First-principles data

With HSE06, we obtain for AlZnAuCuSc4 (No. 160) (1 + 1 superlattice) a formation energy of -0.50 eV atom⁻¹.